Crystal, Case, Method, Remark, Result
a free-standing (110) film of 6 cation layers cut from tetragonal (P42/nmc) Hf0.5Zr0.5O2, "indexed on a 3.6 × 3.6 × 5.2 Å cell, Hf and Zr in alternate planes, with 2 × (O added as a peroxide) on each face per 26 Å² cell", r²SCAN+rVV10, not checked against measurements; it may have no barrier to the lower form; only metastable, "interlayer relaxation between cation layers 1 and 2 relative to the bulk (numbered from the surface, averaged over both faces) -4.2 %; interlayer relaxation between cation layers 2 and 3 relative to the bulk (numbered from the surface, averaged over both faces) 2.2 %; interlayer relaxation between cation layers 3 and 4 relative to the bulk (numbered from the surface, averaged over both faces) -0.3 %"
"m-HfO2 (-111) slab in vacuum (P21/c, 5 cation layers)", "εxx = εyy = +1.5%, clean slab", r²SCAN+rVV10, this method missed its lab check, "interlayer relaxation between cation layers 1 and 2 relative to the bulk (numbered from the surface, averaged over both faces) 0.4 %; interlayer relaxation between cation layers 2 and 3 relative to the bulk (numbered from the surface, averaged over both faces) 0.0 %"
isolated slab with 8 metal-atom layers built from bulk ferroelectric Pca21 ZrO2 in the (101) orientation, "polar axis ∥ c, surface O-to-F exchange (2 F per O) at a coverage of 3 exchanged O per 37 Å² on each face", r²SCAN+rVV10, not checked against measurements; it may have no barrier to the lower form; only metastable, interlayer relaxation between cation layers 1 and 2 relative to the bulk (numbered from the positive polar surface) -2.2 %; interlayer relaxation between cation layers 2 and 3 relative to the bulk (numbered from the positive polar surface) 8.0 %; interlayer relaxation between cation layers 3 and 4 relative to the bulk (numbered from the positive polar surface) -2.5 %; interlayer relaxation between cation layers 4 and 5 relative to the bulk (numbered from the positive polar surface) 0.4 %; interlayer relaxation between cation layers 5 and 6 relative to the bulk (numbered from the positive polar surface) 2.6 %; interlayer relaxation between cation layers 6 and 7 relative to the bulk (numbered from the positive polar surface) 2.6 %